DFT results

Formula  Space group  Case  Method  Cathodic limit vs. Li [V]  Q_red (first step, Li uptake) [mAh/g]
CCoLu  No. 131  metal: Li  r2SCAN  0.00  0